Calculated properties

We ran r2SCAN+D3(BJ) on orthorhombic ordered In₀.₅Ga₀.₅As (Cmmm) (remark: doubtful: it includes the strain energy of another functional's geometry) and found that its energy of mixing from InAs and GaAs in the P42/mnm structure is 15.21 meV/atom.